Simulation summary

Hf4Zr3C7 (R3m), neutral C vacancy (site 5 of 7), 42-atom cell, from the pure elements by GGA-PBEsol -> formation energy E_f 1.0 eV
MoPd₂Ge₃ (Pmc2₁), neutral molybdenum-on-palladium antisite (Mo_{Pd}) (5-fold site), relative to the pure elements, supercell of 24 atoms by HSE (remark: doubtful: it includes the strain energy of another functional's geometry) -> formation energy E_f 2.6 eV
Cd₅HgSe₄Te₂ (P3m1), neutral tellurium vacancy (V_{Te}) (next to 4 Cd), relative to the pure elements, supercell of 36 atoms by HSE (remark: doubtful: it includes the strain energy of another functional's geometry) -> formation energy E_f 2.6 eV
ordered Cd₀.₂Hg₀.₆Zn₀.₂S (Cm), neutral mercury vacancy (V_{Hg}) (site 3 of 3), relative to the pure elements, supercell of 30 atoms by vdW-DF3-opt2 (remark: doubtful: it includes the strain energy of another functional's geometry) -> formation energy E_f 2.3 eV
ordered Ga₁.₅Al₀.₅NAs (Pm), neutral aluminum-on-arsenic antisite (Al_{As}) (next to 1 Al and 3 Ga), relative to the pure elements, supercell of 32 atoms by PET-OMAD-S (machine-learned potential) -> formation energy E_f 0.9 eV
ordered Ga₀.₈₇₅Al₀.₁₂₅P (Pm), neutral phosphorus vacancy (V_{P}) (site 3 of 6), relative to the pure elements, supercell of 32 atoms by LDA (remark: doubtful: it includes the strain energy of another functional's geometry) -> formation energy E_f 3.8 eV
Tl₃In₂I₅ (C2/m), neutral iodine vacancy (V_{I}) (next to 1 In and 5 Tl), relative to the pure elements, supercell of 30 atoms by PET-OMAD-S (machine-learned potential) -> formation energy E_f 2.2 eV
KFeSSe (P2), neutral iron vacancy (V_{Fe}) (site 2 of 2), relative to the pure elements, supercell of 48 atoms by SCAN+rVV10 (remark: doubtful: it includes the strain energy of another functional's geometry) -> formation energy E_f 3.1 eV
Co₆BSi₂ (P6̄2m), neutral boron self-interstitial (Bᵢ), relative to the pure elements, supercell of 27 atoms by GGA-PBEsol -> formation energy E_f 1.4 eV
Ba₂CuGa₇ (P4mm), neutral gallium vacancy (V_{Ga}) (site 3 of 5), relative to the pure elements, supercell of 30 atoms by HSE (remark: doubtful: it includes the strain energy of another functional's geometry) -> formation energy E_f 1.4 eV
La₂YRh₄Sb₃ (P4̄m2), neutral rhodium vacancy (V_{Rh}) (site 2 of 3), relative to the pure elements, supercell of 30 atoms by HSE (remark: doubtful: it includes the strain energy of another functional's geometry) -> formation energy E_f 1.4 eV
Al₆PAsSb₄ (P1), neutral antimony-on-arsenic antisite (Sb_{As}), relative to the pure elements, supercell of 48 atoms by HSE (remark: doubtful: it includes the strain energy of another functional's geometry) -> formation energy E_f 0.6 eV